Simulation summary

At the r²SCAN + SOC level, monoclinic C$_{10}$H$_{18}$BaN$_{2}$O$_{18}$ in No. 12 shows a r2SCAN gap with the coupling of 3.56 eV.
At the r²SCAN + SOC level, Ba2As6O11 in P1 shows a r2SCAN gap with the coupling of 3.69 eV.
According to r²SCAN + SOC, rhombohedral MgHgO$_{2}$ in No. 166 has a r2SCAN gap with the coupling of 2.31 eV.
According to r²SCAN + SOC, In2O(TeO3)2 in C2/c has a r2SCAN gap with the coupling of 3.11 eV.
According to r²SCAN + SOC, KPdCl3 in C2/m has a r2SCAN gap with the coupling of 1.63 eV.
According to r²SCAN + SOC, monoclinic C$_{4}$H$_{6}$N$_{4}$O in No. 14 has a r2SCAN gap with the coupling of 4.06 eV.
At the r²SCAN + SOC level, trigonal Rb$_{2}$HfF$_{6}$ in No. 164 shows a r2SCAN gap with the coupling of 8.16 eV.
At the r²SCAN + SOC level, monoclinic C$_{4}$H$_{8}$Cl$_{2}$O$_{2}$Sn in No. 14 shows a r2SCAN gap with the coupling of 5.37 eV.
According to r²SCAN + SOC, rhombohedral CsBi(SO$_{4}$)$_{2}$ in No. 148 has a r2SCAN gap with the coupling of 3.75 eV.
According to r²SCAN + SOC, orthorhombic Ag$_{2}$O in No. 63 has a r2SCAN gap with the coupling of 0.25 eV. In the lab, Ag2O (Pn-3m) shows a band gap of 1.2 eV (approximate value).
According to r²SCAN + SOC, BaCu2S2 in P-3m1 has a r2SCAN gap with the coupling of 1.13 eV. In experiments on BaCu2S2 (α, Pnma), the band gap is 2.3 eV.
According to r²SCAN + SOC, SrSnF4 in P4/nmm has a r2SCAN gap with the coupling of 3.71 eV.
According to r²SCAN + SOC, monoclinic BiAsTe$_{3}$ in No. 11 has a r2SCAN gap with the coupling of 0.29 eV.
At the r²SCAN + SOC level, cubic ThNiSn in No. 216 shows a r2SCAN gap with the coupling of 0.15 eV.
At the r²SCAN + SOC level, triclinic C$_{16}$H$_{19}$ClO$_{2}$S in No. 2 shows a r2SCAN gap with the coupling of 3.26 eV.
At the r²SCAN + SOC level, Ag3AsS4 in I-42m shows a r2SCAN gap with the coupling of 0.74 eV.